1. an O vacancy with added F near the interface of amorphous SiO2 on amorphous InGaZnO4 (model 2), 2.1 Å into the amorphous InGaZnO4 from interface 2: hybrid DFT (HSE06) (remark: one site in one model) net spin polarization N↑ − N↓ in charge state +1 0.00 Bohr magnetons, shortest bond distance from the F atom, to a neighbouring In, charge state +1 2.251 Å, intrinsic atomic orbital charge, F atom, q = +1 -0.60 e
2. free-standing 2H-WS2 ML with Co at one W site and an H atom adsorbed beside it: hybrid DFT (HSE06) (remark: the spin is unsure; may be a broken-symmetry spin state; such sites, shapes and spins missed their lab check) net magnetic moment from spin at q = 0 0.0 Bohr magnetons
3. Re on Mo's site in free-standing monolayer 2H-MoS2: hybrid DFT (HSE06) (remark: such sites, shapes and spins missed their lab check) net magnetic moment from spin at q = +1 0.0 Bohr magnetons, nearest-neighbour Re–S distance in charge state +1 2.37 Å, Bader charge of the Re atom in charge state +1 1.04 e, net magnetic moment from spin at q = 0 1 Bohr magnetons, net magnetic moment from spin at q = -1 0.0 Bohr magnetons, nearest-neighbour Re–S distance in charge state -1 2.32 Å
4. missing O atom with N added, near the boundary of amorphous Al2O3 on amorphous InGaZnO4, 1.6 Å into the amorphous InGaZnO4 from interface 2: hybrid DFT (HSE06) (remark: one site in one model) net spin polarization N↑ − N↓ in charge state -1 0.00 Bohr magnetons, shortest bond distance from the N atom, to a neighbouring Zn, charge state -1 1.892 Å, intrinsic atomic orbital charge, N atom, q = -1 -1.32 e
5. an O vacancy with added F near the interface of orthorhombic Hf0.5Zr0.5O2(100) on amorphous SiO2, 0.3 Å into the orthorhombic Hf0.5Zr0.5O2 from interface 1: hybrid DFT (HSE06) (remark: one site in one model) net spin polarization N↑ − N↓ in charge state +1 0.00 Bohr magnetons, shortest bond distance from the F atom, to a neighbouring Zr, charge state +1 2.121 Å, intrinsic atomic orbital charge, F atom, q = +1 -0.50 e
6. Ga dangling bond (backed by three N) with Si in place of the Ga near the interface of SiO2 on the polar faces of GaN, 0.7 Å into the GaN from interface 1, the Ga face, (0001), of GaN against SiO2: hybrid DFT (HSE06) (remark: one site in one model) net spin polarization N↑ − N↓ in charge state +1 1 Bohr magnetons, shortest bond distance from the Si atom, to a neighbouring N, charge state +1 1.756 Å, intrinsic atomic orbital charge, Si atom, q = +1 1.13 e, maximum Hirshfeld spin moment on a single atom (Si), charge state +1 0.58 Bohr magnetons
7. C interstitial at SiO2/4H-SiC interfaces on the two polar faces, 0.7 Å into the 4H-SiC from interface 2, the C face, (000-1), of 4H-SiC against SiO2, bonded to 1 C + 3 Si at charge +2, bonded to 1 C + 1 H + 2 Si at charge -2: hybrid DFT (HSE06) (remark: one site in one model; the defect moves or rebonds away from this site; its depth differs with its charge) net spin polarization N↑ − N↓ in charge state -2 0.00 Bohr magnetons, shortest bond distance from the C atom, to a neighbouring H, charge state -2 1.079 Å, intrinsic atomic orbital charge, C atom, q = -2 -0.81 e
8. Ga on Hf's site near the interface of amorphous HfO2 on amorphous InGaZn4O7, 3.8 Å into the amorphous HfO2 from interface 1, at a site bonded to 7 O: hybrid DFT (HSE06) (remark: one site in one model; its depth differs with its charge) net spin polarization N↑ − N↓ in charge state -1 0.00 Bohr magnetons, shortest bond distance from the Ga atom, to a neighbouring O, charge state -1 1.802 Å, intrinsic atomic orbital charge, Ga atom, q = -1 1.05 e